First-principles data

* Ruddlesden–Popper Sr3Ti2O7: r2SCAN+rVV10 crystal cohesive energy 6.43 eV per atom
* Ba2ZnV2O8 (P21/c): r2SCAN+rVV10 crystal cohesive energy 5.86 eV per atom
* pyrite-type MnTe2 (Pa-3): r2SCAN+rVV10 crystal cohesive energy 3.23 eV per atom
* low-temperature germanium disulphide (Fdd2), at the r2SCAN+rVV10 geometry: RPA crystal cohesive energy 3.53 eV per atom; vs experiment: GeS2 (phase not stated): cohesive energy 3.63 eV per atom (heats of formation)
* tetragonal LaOCl (P4/nmm): r2SCAN+rVV10 crystal cohesive energy 6.38 eV per atom
* rhombohedral trirhenium nonachloride (ReCl3) (R-3m): r²SCAN crystal cohesive energy 3.74 eV per atom; vs experiment: cohesive energy 3.65 eV per atom (heats of formation)
* blue bronze K3Mo10O30: r2SCAN+rVV10 crystal cohesive energy 5.63 eV per atom
* YCu (Pm-3m), on the r2SCAN structure: RPA crystal cohesive energy 4.01 eV per atom
* Rh2S3 (Pbcn), on the r2SCAN structure: RPA crystal cohesive energy 4.45 eV per atom; vs experiment: cohesive energy 4.61 eV per atom
* LuRh2 Laves phase: r2SCAN+rVV10 crystal cohesive energy 6.20 eV per atom
* berthierite (FeSb2S4): r²SCAN crystal cohesive energy 3.41 eV per atom
* Bi2WO6 (Pca21): r²SCAN crystal cohesive energy 5.13 eV per atom